LaRh5As3 [Cmcm]
functional: r2SCAN
magnetic moment: 0.0 μB/atom

intermetallic NiPt2In6 [I4/mmm, no. 139]
functional: r2SCAN
magnetic moment: 0.0 μB/atom